{"formula": "CSi3", "sg": "P-4m2, no. 115", "case": "neutral Si-on-C antisite defect (Si_C), 32-atom simulation cell", "xc": "LDA", "electronic density of states near the Fermi level (within about 0.4 eV) [states/eV per atom]": 0.133}
{"formula": "PbSiCSn", "sg": "Cm, no. 8", "xc": "PBE", "remark": "doubtful", "electronic density of states near the Fermi level (within about 0.4 eV) [states/eV per atom]": 0.332}
{"formula": "CaCu5-type LaCu5", "sg": "P6/mmm", "case": "Hf substituting for La, 25% Hf", "xc": "r2SCAN", "electronic density of states near the Fermi level (within about 0.4 eV) [states/eV per atom]": 0.567}
{"formula": "Al3V2As3", "sg": "R32", "case": "Mg substituting for Al, 16.7% Mg", "xc": "PBE", "electronic density of states near the Fermi level (within about 0.4 eV) [states/eV per atom]": 0.588, "spin polarization ratio near the Fermi energy [%]": -4.47, "total spin moment m_s of the cell [Bohr magnetons]": 5.198, "largest local magnetic moment (spin contribution) [Bohr magnetons]": 1.250}